Simulation summary

| Crystal | System | Theory | Remark | IAO partial charge on Si in the ground state [e] |
|---|---|---|---|---|
| crystalline Si(001) with a nitrided SiO2 overlayer | Si atom (bonded to 3 Si at 2.30 to 2.41 Å; 0.0 Å from the defect's centre; 1.0 Å into the Si from the interface) at a Si dangling bond (backed by three Si, a centre of the Pb family) (charge -1; 1.0 Å into the Si from the interface) in a stack | hybrid DFT (HSE06) | one small model of the interface | -0.39 |